Simulation summary

- FeCu2F6 [P21/c]: r²SCAN+U largest local moment 3.48 Bohr magnetons, μ_0M_s 0.00 T, energetic preference for ferromagnetism over the lowest-lying alternative ordering -13 meV per magnetic atom
- K2[B(OH)3](C4H2O4) [P212121], (001) facet: DFT-r2SCAN ionization potential (IP) 6.1 eV
- Ag2BiIO6 [P-1], (111) surface: r²SCAN+rVV10 surface energy σ 0.7 J/m2
- Bi4SnCr2 [P4/mbm]: r²SCAN+rVV10 net spin moment 0.0 μB/atom